amorphous 1:3:2 indium-gallium-zinc oxide, Zn atom (bonded to 4 O; 3.46 Å from the defect) at an O vacancy holding one H (charge -1; as H on metal; the missing O was bonded to 2 Ga and 1 Zn; nearest metals Zn at 1.2 Å, Ga at 1.8 Å, Ga at 2.2 Å, Zn at 3.1 Å and Zn at 3.6 Å) by LAK on r2SCAN geometries (remark: such values missed their lab check; a learned potential made the glass; metals trap two of the electrons, and in HSE06 such forms are almost never as stable as charge +1; includes a lasting rearrangement of the glass) → ⁶⁷Zn NQCC (C_Q) -19.5 MHz
adsorbate-free Si(100) with buckled Si-Si dimers in a p(2×2) arrangement, C atom (bonded to 2 O and C, and to Si of the surface) of intact adsorbed acetic acid, adsorbed at a surface density of 0.85 × 10¹⁴ per cm² by r2SCAN ΔSCF on r2SCAN+rVV10 geometries → C 1s BE (vs. E_vac of the adsorbate-free surface, one-point calibration to experiment) 291.69 eV
W2CoB2 in Immm by TASK (remark: not checked against measurements) → ρ₀λ product along a (constant mean free path approximation) 10.1 ×10⁻¹⁶ Ω m², ρ₀λ product along b (constant mean free path approximation) 8.53 ×10⁻¹⁶ Ω m², c-axis ρ₀λ figure of merit in the constant-mean-free-path approximation 15.0 ×10⁻¹⁶ Ω m², directionally averaged resistivity–mean free path product, constant-λ approximation 10.6 ×10⁻¹⁶ Ω m²
Cp/Rh(211), supercell area of 1.78 nm² by r2SCAN+rVV10//rev-vdW-DF2 (remark: not checked against measurements; the slab's lower magnetic state isn't used) → E_f per adsorbate at 3.9 nm⁻² (average, referenced to CH4(g) and H2(g)) 4.92 eV, E_f per adsorbate at 4.5 nm⁻² (average, referenced to CH4(g) and H2(g)) 5.21 eV
atomistic model 2 of SiO2 on the (110) surface of silicon, O atom (bonded to 2 Si at 1.59 to 1.60 Å with an angle of 144°; 3.7 Å into the amorphous SiO2 from the interface) in a stack by r2SCAN ΔSCF on HSE06 geometries (remark: atoms' shifts narrowly missed their lab check; one small model of the interface) → E_B − ⟨E_B⟩ for O 1s (average taken inside the amorphous SiO2) -0.18 eV
CH3N(CH)NH2* → CH3NCH* + NH2* on Ru(0001) by RPBE//rev-vdW-DF2 (remark: not checked against measurements) → energy of reaction with all species adsorbed separately -1.69 eV
gaseous IrCp(C2H4)(CO), name: carbonyl(cyclopentadienyl)(ethylene)iridium by ωB97M-V//ωB97X-D3(BJ) → C 2p contribution to the hole orbital after ionisation without geometry relaxation 63 %, Ir 5d contribution to the hole orbital after ionisation without geometry relaxation 25 %, O 2p contribution to the hole orbital after ionisation without geometry relaxation 8 %, RMS radius of the orbital vacated by vertical ionization 2.1 Å
aqueous equilibrium [Ga(H2O)6]³⁺ + C2H4O7P2⁴⁻ ⇌ [Ga(C2H5O7P2)(OH)(H2O)2]⁻ + 3 H2O, ligand, in any protonation state: 1-hydroxyethane-1,1-diphosphonate by LC-ωPBE-D3(BJ)/SMD//B3LYP-D4 with no outer waters (remark: the same calculation in ωB97M-V/SMD missed its lab check; the method's mean absolute error on like measurements is 8.8 log units) → log10 of the stability constant at 25 °C 53.7
O vacancy occupied by two H in amorphous Ga-Zn oxide with Ga:Zn = 1:5 by HISS (remark: a learned potential made the glass; not checked against measurements) → site-to-site standard deviation of the +2/0 thermodynamic transition level 0.40 eV, spread (1σ) of the +2/0 defect transition level over sites, once any downhill hop has occurred in each charge state 0.40 eV
clean monoclinic ZrO2(-111) surface, Si atom (bonded to N and 3 C; one of 2 alike) of intact adsorbed SiMe3(NHSiMe3), adsorbed at a surface density of 0.75 × 10¹⁴ per cm² by HSE06 ΔSCF on r2SCAN+rVV10 geometries (remark: its lab check passed, but had no case like this; at best metastable, as a reacted form is lower) → Si 2p3/2 BE (vs. E_vac of the adsorbate-free surface, one-point calibration to experiment) 106.05 eV
gaseous AlH3, name: aluminium trihydride by ωB97M-V without VV10//ωB97X-D3(BJ) → total dipole moment 0.00 D
yttrium-doped Hf0.5Zr0.5O2 in the polar Pca2_1 phase, Y on 12.5% of cation sites with compensating V_O on 3.12% of O sites, 0 GPa, Hf14Zr14Y4O62 quasirandom supercell, single configuration, single domain, 1-axis on the long axis, 3-axis on the polarization vector as defined from cubic fluorite by DFT-HSE06 (remark: not checked against measurements) → elastic stiffness C44 75 GPa, elastic stiffness C55 57 GPa, elastic stiffness C66 96 GPa
amorphous In-Ga oxide (In:Ga = 1:1), Ga atom (bonded to 4 O; 3.24 Å from the defect) at interstitial H (charge -1; as a hydroxyl; nearest metals In at 2.4 Å, Ga at 2.5 Å, In at 2.5 Å, In at 2.7 Å and Ga at 3.0 Å) by DFT-r2SCAN (remark: not checked against measurements; a learned potential made the glass; metals trap two of the electrons, and in HSE06 such forms are almost never as stable as charge +1; includes a lasting rearrangement of the glass; without the cell's charged background, about 0.2 eV higher per unit of positive charge; with the core hole its sign may differ) → ΔE_B(Ga 1s, initial state) with respect to the pristine-film Ga average -0.30 eV, defect-induced initial-state shift in the Ga 1s binding energy of the same atom -0.33 eV
amorphous ternary oxide containing indium and zinc in a mole ratio of 1 to 3, O atom (bonded to 1 In and 3 Zn; 3.91 Å from the defect) at an O vacancy (charge +2; the missing O was bonded to 2 In and 2 Zn; nearest metals In at 1.6 Å, Zn at 2.8 Å, In at 2.8 Å, Zn at 3.2 Å and Zn at 3.2 Å) by DFT-r2SCAN (remark: not checked against measurements; a learned potential made the glass; includes a lasting rearrangement of the glass; without the cell's charged background, about 0.2 eV higher per unit of positive charge; with the core hole its sign may differ) → ΔE_B(O 1s, initial state) with respect to the pristine-film O average 0.26 eV, defect-induced initial-state shift in the O 1s binding energy of the same atom 0.23 eV
cubic trimolybdenum silicide (Mo3Si) in Pm-3n, free-standing 0.78 nm thick (110) film, 9 atomic planes, both outermost planes Si, [1-10] transport at 300 K by PBEsol + non-self-consistent spin-orbit coupling on rescaled r2SCAN geometries (remark: not checked against measurements) → ballistic Landauer conductance per unit width at μ − E_F = -0.2 eV 4.66 G₀/nm, ballistic Landauer conductance per unit width at μ − E_F = -0.1 eV 5.66 G₀/nm, ballistic Landauer conductance per unit width at μ − E_F = +0.1 eV 4.61 G₀/nm, ballistic Landauer conductance per unit width at μ − E_F = +0.2 eV 4.89 G₀/nm
amorphous SiO2 with 4.1 OH per nm², carrying the product of O-H* + MoO2Br2 → O-MoO2Br* + HBr, reaction MoO2Br* + H2 → MoHOBr(OH)*, 1.45 nm² cell by r2SCAN+rVV10 (remark: not checked against measurements; a lower path may exist; one patch of a glass that a learned potential made; the slab has a lower form) → E_a from the adsorbed state 1.43 eV, transition-state energy referenced to the reactants at infinite separation 1.30 eV